{"formula": "Nb2Se9", "sg": "P-1", "xc": "GW (G₀W₀@r²SCAN)", "calculated smallest valence-to-conduction band separation at the same k-point [eV]": 1.53, "Z(VBM)": 0.73, "Z factor at the conduction band edge": 0.75, "calculated band gap including spin-orbit coupling [eV]": 1.48, "calculated smallest same-k valence-to-conduction gap with SOC [eV]": 1.53}
{"formula": "Cs2HgGeCl6", "sg": "Fm-3m", "xc": "HSE06", "calculated smallest valence-to-conduction band separation at the same k-point [eV]": 2.27, "calculated band gap including spin-orbit coupling [eV]": 1.25, "calculated smallest same-k valence-to-conduction gap with SOC [eV]": 2.27}
{"formula": "Ba7Ta3O15", "sg": "P1", "xc": "HSE06", "calculated smallest valence-to-conduction band separation at the same k-point [eV]": 2.12, "calculated band gap including spin-orbit coupling [eV]": 2.07}
{"formula": "K3ScNb2O8", "sg": "P-3m1", "xc": "r²SCAN", "calculated smallest valence-to-conduction band separation at the same k-point [eV]": 4.55}
{"formula": "Y2NI3", "sg": "C2/m", "xc": "r²SCAN+rVV10", "calculated smallest valence-to-conduction band separation at the same k-point [eV]": 1.46, "calculated band gap including spin-orbit coupling [eV]": 1.25}
{"formula": "BaMnPuSe4", "sg": "P2_1/m", "xc": "r²SCAN+rVV10", "calculated smallest valence-to-conduction band separation at the same k-point [eV]": 0.61, "calculated band gap including spin-orbit coupling [eV]": 0.41}
{"formula": "KLiICl", "sg": "P3m1", "xc": "HSE06", "calculated smallest valence-to-conduction band separation at the same k-point [eV]": 5.57, "calculated band gap including spin-orbit coupling [eV]": 5.22, "calculated smallest same-k valence-to-conduction gap with SOC [eV]": 5.22}
{"formula": "TlCoAsCl6", "sg": "P312", "xc": "r²SCAN+U+rVV10", "calculated smallest valence-to-conduction band separation at the same k-point [eV]": 2.74, "calculated band gap including spin-orbit coupling [eV]": 2.49}
{"formula": "Tl2U2O7", "sg": "C2/m", "xc": "HSE06", "calculated smallest valence-to-conduction band separation at the same k-point [eV]": 3.14, "calculated band gap including spin-orbit coupling [eV]": 2.72, "calculated smallest same-k valence-to-conduction gap with SOC [eV]": 2.72}
{"formula": "Ac2H4Te", "sg": "R-3m", "xc": "HSE06", "calculated smallest valence-to-conduction band separation at the same k-point [eV]": 3.41, "calculated band gap including spin-orbit coupling [eV]": 2.93, "calculated smallest same-k valence-to-conduction gap with SOC [eV]": 3.13}
{"formula": "KTi2Br8", "sg": "P-1", "xc": "HSE06", "calculated smallest valence-to-conduction band separation at the same k-point [eV]": 1.44}
{"formula": "Cs2TcI5Cl", "sg": "I4mm", "xc": "HSE06", "calculated smallest valence-to-conduction band separation at the same k-point [eV]": 1.91}
{"formula": "TlPbInBr6", "sg": "P-31c", "xc": "HSE06", "calculated smallest valence-to-conduction band separation at the same k-point [eV]": 3.25, "calculated band gap including spin-orbit coupling [eV]": 3.00, "calculated smallest same-k valence-to-conduction gap with SOC [eV]": 3.18}
{"formula": "Ba2GaSbS5", "sg": "Cmc21", "xc": "HSE06", "calculated smallest valence-to-conduction band separation at the same k-point [eV]": 2.38, "calculated band gap including spin-orbit coupling [eV]": 1.97, "calculated smallest same-k valence-to-conduction gap with SOC [eV]": 2.37}
{"formula": "Cr3TeI6Br", "sg": "P3m1", "xc": "HSE06", "calculated smallest valence-to-conduction band separation at the same k-point [eV]": 1.73, "calculated band gap including spin-orbit coupling [eV]": 1.10}
{"formula": "RbLi2ScSb2", "sg": "P-3m1", "xc": "HSE06", "calculated smallest valence-to-conduction band separation at the same k-point [eV]": 1.08, "calculated band gap including spin-orbit coupling [eV]": 0.81, "calculated smallest same-k valence-to-conduction gap with SOC [eV]": 0.86}